With PBEsol, we obtain for the Cl_Cu substitutional defect at the (112) symmetric [1-10]-tilt grain boundary in θ-CuAl2 (one segregated atom for every 0.83 nm² of boundary) (remark: not checked against measurements; the solute relaxes over 1 Å off that site) a segregation energy from its most stable form, off the lattice sites beside an empty Cu site, in bulk CuAl2 (negative if bound) (most stable site) of -1.55 eV.